According to PET-OMAD-S (machine-learned potential), TiNbWAl (space group I4/mmm) has a bulk modulus B0 of 157 GPa.
According to DFT (r2SCAN), Cr₂WRh₉ (space group P3̄m1) has a lowest optical phonon frequency at Γ (imaginary shown as negative) of 105.2 cm^-1.
At the r2SCAN+SOC level, TaSiSb (space group P4/nmm) shows a mean atomic volume of 18.2 Å³/atom.
According to DFT (r2SCAN), Na₂Mg₂Si₂O₇ (space group P3̄1m) (remark: doubtful: two programs disagree under PBEsol) has a lowest optical phonon frequency at Γ (imaginary shown as negative) of -28.79 cm^-1.
At the hybrid DFT (HSE06) level, V₅Cr (space group P4/mmm) shows a mean atomic volume of 12.7 Å³/atom.
At the hybrid DFT (HSE06) level, CrB-type YGe ([100] axis strained uniaxially by -2.4%) (remark: without LO-TO splitting) shows a top zone-centre optical mode of 215 cm^-1.
According to hybrid DFT (HSE06), Al₅PAsSb₃ (space group R3m) has a computed bandgap energy of 1.04 eV.
At the PET-OMat-S (machine-learned potential) level, ScRhAg₂ (space group I4/mmm) shows a Voigt–Reuss–Hill shear modulus of 46.57 GPa, a Hill-averaged Young's modulus of 123.2 GPa, an elastic modulus C11 of 157.6 GPa, an elastic modulus C12 of 118.3 GPa, an elastic modulus C13 of 86.91 GPa and an elastic modulus C33 of 148.7 GPa.